crystal, system, method, remark, result
(001)-oriented polar orthorhombic Hf₀.₅Zr₀.₅O₂ film (space group Pca2_1) between two short-circuited RuAl(110) electrodes, "8 cation planes thick, ordered alloy, CsCl-type RuAl strained to fit the film, abrupt single-domain model, polarization counted from cubic fluorite, with 1 O removed for each outermost cation at its top interface, polarized away from the top interface, planes counted from the interface that the polarization points away from", r²SCAN+rVV10, not checked against measurements, mean cation Bader charge in cation plane 7 2.66 e; mean cation Bader charge in cation plane 8 2.34 e
short-circuited TiN(111)/Al₀.₆₇Sc₀.₃₃N(0001)/TiN(111) capacitor with a wurtzite film and Ti-terminated electrodes, "8 cation planes thick, ordered alloy with zigzag chains of the rarer cation, rock-salt TiN strained to fit the film, single domain, with 1/3 F added for each outermost cation at its top interface, polarized away from the top interface, planes counted from the interface that the polarization points away from", r²SCAN+rVV10, not checked against measurements; the electrode is strained by up to 5.6%; an interface reacted, mean cation Bader charge in cation plane 7 2.22 e; mean cation Bader charge in cation plane 8 1.74 e
short-circuited capacitor of tetragonal P4mm BaTiO₃ (001) between a SrO-terminated SrRuO₃(001) bottom electrode and a Pt(001) top electrode, "17 cation planes, TiO₂-terminated, cubic perovskite SrRuO₃ and fcc Pt electrodes strained to the film, abrupt single-domain model, P down, planes numbered from the top interface", r²SCAN+rVV10, not checked against measurements, mean cation Bader charge in cation plane 7 2.29 e; mean cation Bader charge in cation plane 8 1.56 e; mean cation Bader charge in cation plane 9 2.29 e; mean cation Bader charge in cation plane 10 1.56 e; mean cation Bader charge in cation plane 11 2.29 e; mean cation Bader charge in cation plane 12 1.56 e
(001)-oriented polar orthorhombic HfO₂ (space group Pca2_1) between short-circuited (110)-oriented molybdenum electrodes, "8 cation planes thick, bcc Mo strained to fit the film, abrupt single-domain model, polarization counted from cubic fluorite, with 1 O removed for each outermost cation at its top interface, polarized toward the top interface, planes counted from the interface that the polarization points away from", r²SCAN+rVV10, not checked against measurements, mean cation Bader charge in cation plane 7 2.63 e; mean cation Bader charge in cation plane 8 1.83 e